r2SCAN gives Ni4BeZn3 intermetallic (space group P4/mmm) an electron Drude lifetime τ_D at room temperature from r2SCAN, with spin–orbit correction if any of 29.3 fs, a ρ_ph(77 K) from Ziman's formula (r2SCAN, with any SOC correction) of 0.62 μΩ·cm, an unscreened free-carrier plasma energy (r2SCAN meta-GGA, any SOC correction included) of 6.03 eV, a d ln ρ_e-ph/dT at room temperature (r2SCAN, SOC-corrected where applicable) of 0.380 % per K, a ρ_max/ρ_min over directions (r2SCAN, SOC-corrected where applicable) of 1.48 and an electrical resistivity due to phonon scattering at room temperature in the direction of highest conductivity (r²SCAN plus any spin-orbit coupling correction) of 3.60 μΩ·cm.